{"formula": "bare GaN(10-10)", "case": "reaction Mg(C5H5)2(g) → MgC5H5* + C5H5* (dissociative adsorption; MgC5H5 goes to the N atom and C5H5 to the Ga atom) at two top atoms that face each other across a trough (bare Ga and bare N), 1.32 nm² surface cell", "xc": "r2SCAN+rVV10", "remark": "crowded by its periodic images; the saddle covers only a later part of the step", "net charge of the reacting Ga atom from Bader analysis of the transition state [e]": 1.60, "net charge of the reacting N atom from Bader analysis of the transition state [e]": -1.77, "net charge of the reacting Mg atom from Bader analysis of the transition state [e]": 1.71}
{"formula": "bare In0.5Ga0.5As(110) slab", "case": "etch step CH2F2(g) → CH2F (on 1 As) + F (on 1 Ga) (CH2F2 breaking its C-F bond), 1.46 nm² surface cell", "xc": "r2SCAN+rVV10", "remark": "the alloy is an ordered stand-in; charges from the smooth valence density", "Bader charge Q_B (reacting Ga, TS) [e]": 0.93, "Bader charge Q_B (reacting C, TS) [e]": 0.76, "Bader charge Q_B (reacting F, TS) [e]": -0.68}
{"formula": "low-cristobalite SiO2(101) carrying 4.9 single (Q³) SiOH groups per 100 Å²", "case": "reaction O-GaMe2* + glycol → O-GaMe(OCH2CH2OH)* + CH4 (co-reactant's ligand exchange; following O-H* + GaMe3 → O-GaMe2* + CH4; the grafted Ga is bonded to one O and one OH of the surface), 1.63 nm² supercell", "xc": "r2SCAN+rVV10", "remark": "charges from the smooth valence density", "atoms-in-molecules (Bader) charge on the reacting gallium in the activated complex [e]": 1.62, "atoms-in-molecules (Bader) charge on the reacting carbon in the activated complex [e]": -0.53}
{"formula": "GaAs(110) passivated by one OH on each outermost Ga and one H on each outermost As", "case": "etch step *Ga + *OH + HF(g) + NH3(g) → *Ga-F + H2O(g) + NH3(g) (HF turning OH into H2O, with NH3 as the proton's relay), 1.35 nm² surface cell", "xc": "r2SCAN+rVV10", "remark": "the surface is metastable, as it has a lower form", "Bader charge of the reacting Ga atom in the activated complex [e]": 1.21, "Bader charge of the reacting O atom in the activated complex [e]": -1.26, "Bader charge of the reacting F atom in the activated complex [e]": -0.80, "Bader charge of the reacting N atom in the activated complex [e]": -1.16}
{"formula": "fluorinated β-Ga2O3(010), with 2.9 terminal F and 8.7 bridging F per nm²", "case": "etch step *GaF3 + *O + HF(g) + H2O(g) → *GaF3-F + *O-H + H2O(g) (HF splitting its H-F bond over GaF3 and O, with H2O as the proton's relay), 1.37 nm² cell", "xc": "r2SCAN+rVV10", "remark": "the saddle covers only a later part of the step; the surface is metastable, as it has a lower form; charges from the smooth valence density", "Bader charge Q_B (reacting Ga, TS) [e]": 2.10, "Bader charge Q_B (reacting F, TS) [e]": -0.72}
{"formula": "AlN (10-10) surface, NH2:Al = 1:1 and H:N = 1:1 in the top layer, NH2 on Al and H on N", "case": "reaction N-H* + N-Ga(NH2)2* → (N)2Ga(NH2)* + NH3 (condensation; following N-H* + GaMe3 → N-GaMe2* + CH4 and then N-GaMe2* + NH3 → N-GaMe(NH2)* + CH4 and then N-GaMe(NH2)* + NH3 → N-Ga(NH2)2* + CH4; the grafted Ga is bonded to one N and one NH2 of the surface), 0.93 nm² surface cell", "xc": "r2SCAN+rVV10", "net charge of the reacting Ga atom from Bader analysis of the transition state [e]": 1.70}